According to GGA-PBE, SbGa3P3As [Cm] has a DOS within ~0.2 eV of EF of 0.102 states/eV per atom.
At the LDA level, CdInAlO4 [R3m] (biaxial ε∥ = +0.75%, (0001) plane) shows a conduction-band effective mass of 0.22 m_e.
At the GGA-PBEsol level, ordered Hf0.6Ti0.4N [R-3m] (biaxial ε∥ = -1.5%, (0001) plane) shows a strain component in the direction normal to (0001) of 1.233 %.
According to B3LYP, ordered Sc0.5Ga0.5N [P3m1] (shear strain of +3.6% between the [11-20] and [0001] directions) has a calculated Eg (direct) of 4.034 eV.